Calculated properties

1. amorphous In-Ga oxide (In:Ga = 1:5), O atom (bonded to 1 In and 2 Ga; 3.67 Å from the defect) at interstitial H (charge +1; as a hydroxyl; nearest metals Ga at 2.3 Å, Ga at 2.5 Å, Ga at 2.6 Å, Ga at 2.7 Å and Ga at 2.9 Å): r²SCAN (remark: not checked against measurements; a learned potential made the glass; without the cell's charged background, about 0.2 eV higher per unit of positive charge; with the core hole its sign may differ) initial-state O 1s core-level shift (CLS) from the mean O binding energy in the defect-free film -0.57 eV, ΔE_B(O 1s, initial state) with respect to the same site in the defect-free cell 0.17 eV
2. CoCl2(10-14) with a single CoCl2 unit added, reaction Co(NMe2)2* → Co(NMe2)2(g) at the added Co atom (originally bonded to 4 Cl), 1.49 nm² cell: HSE06-D3(BJ)//r2SCAN+rVV10 (remark: not checked against measurements) E_des of the etch product 2.70 eV
3. amorphous Ga-Zn-O with Ga:Zn = 1:1, O atom (bonded to 1 Ga and 3 Zn at 1.82 to 2.13 Å), defect-free, quenched sample 5: HSE06 on r2SCAN geometries (remark: such values missed their lab check; a learned potential made the glass; the sign means little, as η is near 1) ¹⁷O quadrupolar coupling constant C_Q 1.15 MHz
4. InAs cluster model In(OH)2(H2O)-AsH2 at the intermediate stage of aqueous H3O⁺ acid hydrolysis of its In-As bond, no further explicit waters, etchant at 1 mol/L, hydrolysis; at this point: with the bond whole and no new group other than water on the metal: B3LYP-D4/C-PCM In-As bond distance (bond to the leaving group) 2.642 Å
5. abstraction reaction MoOCl3 + SiCl3 → MoOCl2 + SiCl4 in the gas phase: CCSD(T)//ωB97X-D3(BJ) (remark: the same calculation in ωB97M-V missed its lab check on transition metals' reaction enthalpies) ΔH_r(T = 298 K) -139.7 kJ/mol
6. interstitial Cl inside the layer in free-standing monolayer ZrNCl (β): rev-vdW-DF2 (remark: the same atoms are lower as another defect; its charges may be different centres; such values missed their lab check) charge-state transition level (+2/+1) referenced to the VBM -0.49 eV, charge-state transition level (+2/+1) under the CBM 2.40 eV, vacuum-referenced (+2/+1) charge transition level -7.37 eV, charge-state transition level (+1/0) referenced to the VBM 1.00 eV, charge-state transition level (+1/0) under the CBM 0.92 eV, vacuum-referenced (+1/0) charge transition level -5.88 eV
7. InAlP2 [P-4m2, #115], arsenic on the indium site (AsIn): r²SCAN nearest-neighbor As-P distance (charge state +2) 2.37 Å, displacement of As from the lattice site in charge state +2 0.01 Å, nearest-neighbor As-P distance (charge state +1) 2.46 Å, displacement of As from the lattice site in charge state +1 0.01 Å, nearest-neighbor As-P distance (charge state 0) 2.52 Å, displacement of As from the lattice site in charge state 0 0.02 Å
8. α-cristobalite SiO2(101) with 4.9 single silanols per nm², etch step (*NH)Si(CH3)3 + HCl(g) → *NH2 + SiCl(CH3)3(g) (HCl breaking the last Si-N back bond), 1.63 nm² cell: r2SCAN+rVV10 E_HOMO (slab, before reaction, vs. vacuum) -6.78 eV, vacuum-aligned LUMO level of the starting slab -1.37 eV, E_HOMO of the reacted slab (E_vac = 0, any gas product removed) -7.46 eV, lowest unoccupied eigenvalue of the reacted slab, referenced to the vacuum level, with no gas-phase products present -1.42 eV
9. hydroxyl-covered monoclinic ZrO2(-111) with a bridging OH density of 4.5 × 10¹⁴ cm⁻², C atom (bonded to H, 2 C and Pt; one of 3 alike) of intact adsorbed Pt(MeCp)Me3, coverage 0.75 per nm²: HSE06 ΔSCF on r2SCAN+rVV10 geometries (remark: its lab check passed, but had no case like this) C 1s binding energy (referenced to the vacuum level of the adsorbate-free surface, calibrated to one measured line) 289.49 eV
10. monoclinic ZrO2, space group P21/c, anion-doped with nitrogen (3.12% of anion sites) and containing 1.56% compensating oxygen vacancies, clamped to the polar phase's (001) plane at -2% biaxial strain, in its own lowest orientation, Zr32O61N2 cell: LDA (remark: not checked against measurements) energy relative to the polar orthorhombic Pca2_1 film -29.5 meV per formula unit
11. 4H-SiC, phosphorus–magnesium complex (PC–MgSi), 4H polytype, charge -1, C3v symmetry, local vibrational mode: the 5th highest of 5, mostly of atoms other than the defect's Mg, in a phonon gap: r²SCAN kinetic energy fraction of the mode localised on the largest contributor of the 3 C neighbours at 2.04 Å from the defect Mg 0.18, kinetic energy fraction of the mode localized on the 2nd largest contributor of the 3 C neighbors at 2.04 Å from the defect Mg 0.18, 3rd largest fractional contribution to the mode kinetic energy among the 3 C neighbors 2.04 Å away from the Mg of the defect 0.18, fraction of the mode's kinetic energy on a C atom 2.57 Å from the defect's Mg atom 0.15
12. fluorinated monoclinic HfO2(-111), with 18.3 F per nm², one impact of a neutral 25 eV Ne atom, incident along the normal, aimed at a point 0.1 Å from the highest Hf atom, on a line that passes 0.54 Å from F 1.8 Å above the top and 0.10 Å from Hf at the top, slab at 0 K, depths below the host's highest atom, negative above it: r2SCAN molecular dynamics (remark: one trajectory, not a mean) increase in potential energy at t = 0.8 fs 0.01 eV, increase in potential energy at t = 5 fs 0.23 eV, increase in potential energy at t = 9.3 fs 3.57 eV, increase in potential energy at t = 13.5 fs 10.62 eV, increase in potential energy at t = 16 fs 6.73 eV, increase in potential energy at t = 24.8 fs 5.26 eV
13. the second transition state in the aqueous cleavage of the Ge-Ge bond of Ge(OGeH3)(GeH3)2-GeH3 (a cluster model of germanium under its native oxide) by HF, 3 further explicit waters, etchant at 1 mol/L, direct path with no adduct; at this point: H transfer: ωB97M-V/SMD//B3LYP-D4 IAO partial charge of the central Ge 0.95 e, IAO charge q(Ge) of the leaving atom -0.19 e
14. pyridine adsorbed on chlorinated α-Al2O3(0001), with 5.1 terminal Cl and 5.1 bridging OH per nm², coverage 0.73 per nm², intact: r2SCAN+rVV10 (remark: at best metastable, as a reacted form is lower in r2SCAN+rVV10) deformation energy of the substrate 1.46 eV, ΔE_def of the adsorbate 0.04 eV, interaction energy of the deformed adsorbate and surface -2.65 eV, nonlocal vdW term of the adsorption energy -0.44 eV
15. a 5-atom Bi cluster on monolayer WS2, lowest form found, unreacted with the surface: r2SCAN+rVV10 (remark: this method missed its lab check) per-atom dissociation energy of the supported cluster into isolated adatoms 1.73 eV, E_detach (one atom to an isolated adatom) 1.25 eV, binding energy per atom relative to free atoms (positive = bound) 2.01 eV, E_3 + E_2 − E_N (adsorbed clusters, N the total number of atoms) 2.35 eV
16. Ti5Si3 [P6_3/mcm, #193], Mn5Si3-type structure, in shear on (01-10) along [2-1-10], other stresses relaxed: r²SCAN (remark: run without spin, though a magnetic state lies lower at the highest stress) relative volume change at 21% shear strain 2.0 %, relative volume change at 24.5% shear strain 2.7 %, relative volume change at 28% shear strain 3.7 %, relative volume change at 29.8% shear strain 4.4 %